First-principles data

r2SCAN predicts that In3La7N2 in Cmmm, orthorhombic has a per-atom electron population of the occupied La(5d) states of 1.9, a mean energy of the filled lanthanum 5d states measured from the Fermi level of -1.71 eV, a per-atom electron population of the occupied La(4f) states of 0.2, a mean energy of the filled lanthanum 4f states measured from the Fermi level of -1.82 eV, a per-atom electron population of the occupied In(5s) states of 1.2 and a mean energy of the filled indium 5s states measured from the Fermi level of -5.27 eV.

HSE06 gives SmPm2NdN4 in P2/m, monoclinic (remark: 4f levels left out) a computed minimum direct band gap of 0.61 eV.

r2SCAN gives Cu4MgLa in F-43m, cubic a ⟨V_Bader⟩(La) of 21.3 Å^3, a ⟨V_Bader⟩(Mg) of 6.9 Å^3 and a ⟨V_Bader⟩(Cu) of 17.6 Å^3.

r2SCAN gives CsCu4S3 in P4/mmm a modulus of rigidity (G) of 23.4 GPa, a Young's modulus of 60.9 GPa, a Poisson's ratio ν of 0.30, a D_calc of 5.31 g/cc, a bulk modulus B of 50.5 GPa and an elastic anisotropy index Aᵁ of 0.68.

r2SCAN gives RhScLa2O6 in P2_1/c, monoclinic a rate of change of the band gap with pressure of 17.2 meV/GPa, a computed bandgap volume deformation potential αV of -3.08 eV, a computed derivative of the smallest direct gap with respect to ln V of -3.02 eV and a bulk modulus B of 179 GPa.

r2SCAN gives GaAs3O9 in Cc, monoclinic a volume of 13.3 Å³ per atom.

r²SCAN+rVV10 shifted to the HSE06 gap gives C3H6NO5PZn in P2_1/c, monoclinic a refractive index at 589 nm at 35° to the c axis of 1.59, a refractive index nb at 589 nm of 1.63 and a principal refractive index at 589 nm (16° from a) of 1.64.

r2SCAN predicts that ZnAuLa2Ge2 in Pmm2, orthorhombic has a bulk modulus B0 of 82 GPa.